[DFT (r2SCAN)] CrAc2TeO8 (No. 2): unsigned on-site spin magnetic moment (Cr, w/ SOC) = 1.66 μ_B
[r2SCAN+rVV10] KCaAlTe3 (Cmcm): potassium 3p occupation number per atom = 6.0, band center ε_3p − E_VBM of occupied K states = -13.91 eV, aluminum 3p occupation number per atom = 1.9, tellurium 5s occupation number per atom = 1.8, band center ε_5s − E_VBM of occupied Te states = -10.41 eV, tellurium 5p occupation number per atom = 4.9
[DFT (r2SCAN)] Pd2TiHf3 (No. 99): bulk modulus = 145 GPa
[DFT (r2SCAN)] Hf2Sc2O7 (No. 12): effective electron mass at 11° to the [101] direction = 1.4 m_0, b-axis electron effective mass = 1.4 m_0, electron effective mass me* at 22° from c = 4.3 m_0
[r2SCAN+rVV10] HfP2S7 (No. 70): electric field gradient Vzz at Hf = 15.5 ×10²¹ V/m², electric field gradient asymmetry η at the hafnium nucleus = 0.84, abs(CQ) for Hf = 1265 MHz, highest-frequency Hf NQR line = 251 MHz, electric field gradient Vzz at P = -3.03 ×10²¹ V/m², electric field gradient asymmetry η at the phosphorus nucleus = 0.85
[DFT (r2SCAN)] YRb3F7 (No. 8): hull distance = 41 meV per atom, cohesive energy per atom = 4.38 eV/atom, crystallographic density Dx = 3.62 g/cm³
[hybrid DFT (HSE06)] K3VO(CO3)(O2)2 (Cm): calculated smallest valence-to-conduction band separation at the same k-point = 4.25 eV, calculated electronic band gap Eg with SOC included = 4.18 eV
[DFT (r2SCAN)] SnZn5Ni6 (No. 65): ε″ (interband, 0.5 eV) = 42, ε″ (interband, 0.75 eV) = 29, ε″ (interband, 1 eV) = 20, ε″ (interband, 1.25 eV) = 17, ε″ (interband, 1.5 eV) = 18, ε″ (interband, 2 eV) = 12
[DFT (r2SCAN)] Ti2Rh5Sn (Pbam): R at λ = 450 nm = 64 %, R at λ = 550 nm = 61 %, R at λ = 633 nm = 60 %, R at λ = 650 nm = 60 %
[DFT (r2SCAN)] tetragonal lanthanum oxyfluoride: band gap pressure coefficient = 13.9 meV/GPa, calculated band gap volume deformation potential = -1.60 eV, calculated change in the smallest direct energy gap per unit volumetric strain = -1.59 eV, bulk modulus = 114 GPa
[r2SCAN+rVV10] Pb2CaS3 (No. 71): nearest-neighbour bond length d(Ca–S) = 2.85 Å, nearest-neighbour bond length d(Pb–S) = 2.94 Å
[DFT (r2SCAN)] CsPuSF2 (Cmcm): Drude plasma frequency = 0.30 eV, r.m.s. Fermi speed = 2.60 ×10⁵ m/s, ωp,min = 0.01 eV, Drude plasma energy (maximum over directions) = 0.38 eV, ρλ along the most favorable axis = 924 ×10⁻¹⁶ Ω m², spin polarization of the current = 100 %
[r2SCAN shifted to the HSE06 gap] SrHCl3 (No. 14): refractive index n for 589 nm light polarised nearly normal to the b–c plane = 1.65, nb(589 nm) = 1.68, RI at 589 nm (4° from the c axis) = 1.79
[DFT (r2SCAN)] HfTiAu4 (P4/mmm): abs(CQ) for Ti = 6.98 MHz, highest-frequency Ti NQR line = 1.50 MHz
[DFT (r2SCAN)] IrCaF6 (No. 225): electric field gradient Vzz at Ca = -1.73 ×10²¹ V/m², electric field gradient asymmetry η at the calcium nucleus = 0.00, abs(CQ) for Ca = 1.70 MHz, highest-frequency Ca NQR line = 0.365 MHz, electric field gradient Vzz at F = 18.6 ×10²¹ V/m², electric field gradient asymmetry η at the fluorine nucleus = 0.00
[r2SCAN+rVV10] rhenium triiodide (No. 11): shortest Re–Re distance = 2.43 Å, nearest-neighbour bond length d(Re–I) = 2.59 Å